First-principles data

crystal	symmetry	case	functional	remark	result
CdI2-type MgI2	P-3m1	+1.2% biaxial strain in the (0001) plane	CHGNet 0.3.0+D3(BJ) (machine-learned potential)	-	total energy per atom referenced to zero strain 0.899 meV/atom; average in-plane stress (tensile positive) 0.365 GPa
manganese oxide (MnO2)	Pnnm	+3% [001] uniaxial strain	MACE-MPA-0 (machine-learned potential)	doubtful	total energy per atom referenced to zero strain 7.335 meV/atom; uniaxial stress σ (positive in tension) 8.010 GPa
beta-TaNO	P21/c	+1.5% uniaxial strain along [100], other dimensions held	LDA	-	total energy per atom referenced to zero strain 3.221 meV/atom; uniaxial stress σ (positive in tension) 6.965 GPa
YCo5	P6/mmm	-0.5% biaxial strain in the (10-10) plane	MACE-MPA-0 (machine-learned potential)	-	total energy per atom referenced to zero strain 0.486 meV/atom; average in-plane stress (tensile positive) -1.127 GPa
Hf2V3N5	R-3m	+1.6% biaxial strain in the (0001) plane, other dimensions held	SevenNet-l3i5 (machine-learned potential)	-	total energy per atom referenced to zero strain 9.734 meV/atom; average in-plane stress (tensile positive) 9.523 GPa
Al3P2As	C222	+1.6% (001) biaxial strain	GFN1-xTB (tight binding)	-	total energy per atom referenced to zero strain 3.138 meV/atom; average in-plane stress (tensile positive) 1.436 GPa
CdTeMoO6	P-421m	-1.2% (001) biaxial strain	PET-OMat-S+D3(BJ) (machine-learned potential)	-	total energy per atom referenced to zero strain 2.230 meV/atom; average in-plane stress (tensile positive) -2.135 GPa
ordered Ta1.5Nb0.5VN3	P321	-0.8% (0001) biaxial strain	PBE	-	total energy per atom referenced to zero strain 2.877 meV/atom; average in-plane stress (tensile positive) -5.338 GPa
ZnSiO3	Ibam	-1.5% biaxial strain in the (001) plane	PET-OMAD-S (machine-learned potential)	-	total energy per atom referenced to zero strain 0.729 meV/atom; average in-plane stress (tensile positive) -0.368 GPa
stannite-type Cu2FeSnSe4	-	+0.5% (001) biaxial strain	SevenNet-l3i5 (machine-learned potential)	-	total energy per atom referenced to zero strain 0.216 meV/atom; average in-plane stress (tensile positive) 0.290 GPa
yttrium scandium indium nitride (YScIn2N4)	Pmm2	+1.6% [100] uniaxial strain	optB86b-vdW	-	total energy per atom referenced to zero strain 2.927 meV/atom; uniaxial stress σ (positive in tension) 4.655 GPa
YScSi2O7	C2	shear strain of +5.4% between the [010] and [100] directions	PBEsol	-	total energy per atom referenced to zero strain 6.411 meV/atom; shearing stress (τ) 3.110 GPa
ordered Ge0.75Si0.25	P3m1	shear strain of +2.25% between the [0001] and [11-20] directions	Tersoff (force field)	-	total energy per atom referenced to zero strain 1.822 meV/atom; shearing stress (τ) 1.183 GPa
calcium cobalt oxide (CaCoO2)	P4/mmm	-2% [100] uniaxial strain	rigid-ion Morse (force field)	-	total energy per atom referenced to zero strain 3.069 meV/atom; uniaxial stress σ (positive in tension) -4.141 GPa
CV2	P-3m1	+0.75% (0001) biaxial strain	GFN1-xTB (tight binding)	-	total energy per atom referenced to zero strain 1.381 meV/atom; average in-plane stress (tensile positive) 1.925 GPa
ordered Hf0.25Zr0.25Ti0.5O2	I-4	+1% (001) biaxial strain	MACE-MPA-0 (machine-learned potential)	-	total energy per atom referenced to zero strain 2.902 meV/atom; average in-plane stress (tensile positive) 4.137 GPa